{"formula": "indium zinc oxide (amorphous, 5 In per 1 Zn)", "case": "O atom (neighbours Zn at 1.85 Å (which has 4 O), In at 2.04 Å (5 O), In at 2.04 Å (6 O)), defect-free, quenched sample 4, 1 eV broadening, energy scale calibrated to ZnO's measured peak", "xc": "r2SCAN with a full core hole", "remark": "such values missed their lab check; a learned potential made the glass", "X-ray absorption onset E_onset at the O K edge (0.25 Mb criterion) [eV]": 531.58, "intensity-weighted mean energy of the O K-edge absorption (528–548 eV) [eV]": 538.59, "position of the only O K-edge absorption peak [eV]": 534.1}
{"formula": "amorphous In-Ga-Zn oxide (In:Ga:Zn = 3:2:1)", "case": "O atom (neighbours Ga at 1.80 Å (which has 4 O), In at 2.10 Å (5 O), In at 2.16 Å (6 O)), defect-free, quenched sample 6, 1 eV broadening, energy scale calibrated to ZnO's measured peak", "xc": "r2SCAN with half a core hole", "remark": "such values missed their lab check; a learned potential made the glass", "X-ray absorption onset E_onset at the O K edge (0.25 Mb criterion) [eV]": 532.31, "intensity-weighted mean energy of the O K-edge absorption (528–548 eV) [eV]": 538.63, "energy position of peak 1 of 2 in the O K-edge X-ray absorption near-edge structure [eV]": 534.2, "hν at the 2nd of 2 O K-edge absorption maxima [eV]": 538.8}